First-principles data

Formula & Case & Theory & Remark & Most stable charge state for E_F at the valence band maximum of monolayer MoS2 [e] & q_stable (E_F = E_CBM of monolayer MoS2) [e] \\
\hline
V_Mo in the near-interface region of amorphous HfO2 on a MoS2 monolayer & depth 3.1 Å in the MoS2 monolayer from interface 2, 6 S neighbours & HISS & one site in one model; shallow levels aren't counted; the carrier is trapped on other atoms nearby; a broken-symmetry spin state & 4 & -2 \\